First-principles data

Q: What does r²SCAN+rVV10 give for the SnGa4Sb2Se (102) surface (space group I-42m)?
A: The ionization potential (IP) is 4.83 eV.

Task: estimate the DFT (r2SCAN) result for Zn3Rh4W (space group P4/mmm).
Answer: average volume per atom 13.7 Å^3/atom